Computed values

* Cs₆OCl₄ (R3̄c, no. 167): r²SCAN+rVV10 E_f -2.0 eV per atom
* (101)-oriented BaLaCuS₃ surface (Pnma, no. 62): r²SCAN+rVV10 E_vac − E_VBM 4.3 eV
* Cu2CdGeTe2Se2 (C2): DFT (r2SCAN) density ρ 5.84 g/cm^3, E_compound − E_competing phases 21 meV/atom, E_coh per atom 3.10 eV per atom
* YOS (Cmce, no. 64): DFT (r2SCAN) E_f -2.9 eV per atom
* V54N (P-4m2), no spin: DFT (r2SCAN) E_f 0.0 eV per atom
* Rb₂ZrO₃ (rubidium zirconate) (Pnma, no. 62): r²SCAN+rVV10 density ρ 4.46 g/cm^3, E_compound − E_competing phases -46 meV/atom, E_coh per atom 5.39 eV per atom
* UCo3Si2 (C2/m): DFT-PBEsol (remark: the magnetic order is undecided) magnetization M 0.0 μ_B/atom
* CaSc₂Se₄ (P2/m, no. 10): HSEsol calculated minimum direct energy gap 1.43 eV, density ρ 4.28 g/cm^3, E_compound − E_competing phases 9 meV/atom
* FeTe₈S₇O₃₂ (P1, no. 1): DFT (r2SCAN) E_f -1.1 eV per atom
* (201̄)-oriented ordered Mg₁.₅Zn₀.₅Au₃ surface (P2₁/m, no. 11): DFT (r2SCAN) surface energy γ 0.9 J m-2
* SrSI (C2/m, no. 12), Se_I: the study of a defect (r²SCAN+rVV10, against HSE06's band edges) defect formation energy at mid-gap under the most favorable growth conditions 0.64 eV
* Sr₅Bi₂O₂ (P4/mmm, no. 123): r²SCAN+rVV10 shear modulus G 28 GPa, modulus of elasticity in tension 70 GPa
* Zn2TiO4 (P4322): hybrid DFT (HSE06) calculated minimum direct energy gap 4.24 eV, density ρ 5.32 g/cm^3, E_compound − E_competing phases 18 meV/atom [experimental value: Zn2TiO4 (cubic inverse spinel, Fd-3m): optical gap 3.44 eV (direct Tauc plot, phase assigned within multiphase powder, diffuse reflectance Tauc plot); Zn2TiO4 (spinel, Fd-3m): density 5.12 g/cm³]
* ordered Sr₀.₅Ca₀.₅O₂ (C2, no. 5), V_Sr×, strontium chemical potential at its upper limit: DFT (r2SCAN) defect formation enthalpy ΔHf 7.8 eV
* Sb₂Se₂S (R3̄m, no. 166): vdW-DF3-opt2 magnetization M 0.0 μ_B/atom
* (201̄)-oriented Ba₄ZnSn₁₁O₁₆ surface (Pm, no. 6): DFT (r2SCAN) surface energy γ 0.4 J m-2
* Ba₃Ta₂S₇ (I4/mmm, no. 139): DFT (r2SCAN) E_f -1.8 eV per atom
* Ca3Sc(BO3)3 (R-3): DFT (r2SCAN) E_f -3.2 eV per atom
* CaCrO4 (I41/amd): derived from HSE06, and from the study of self-trapping (r²SCAN+rVV10, with the carrier's self-interaction removed) calculated band gap Eg less the depth of the STH state 2.73 eV
* Ca₈Fe₅Al₃O₂₀ (P1, no. 1): r²SCAN+U magnetization M 0.0 μ_B/atom
* La₂HgO₄ (C2/m, no. 12): DFT (r2SCAN) density ρ 7.27 g/cm^3, E_compound − E_competing phases -76 meV/atom, E_coh per atom 5.63 eV per atom
* epsilon-Ag3Sn (Pmmn), (001) surface: DFT (r2SCAN) r2SCAN molecular adsorption energy of CO₂ -0.12 eV
* Mg(CH₅N₃)₆(BH₄)₂ (R3̄, no. 148): r²SCAN+rVV10 magnetization M 0.0 μ_B/atom
* Er₅Pd₂Te (I4/mcm, no. 140): DFT (r2SCAN) shear modulus G 23 GPa, modulus of elasticity in tension 61 GPa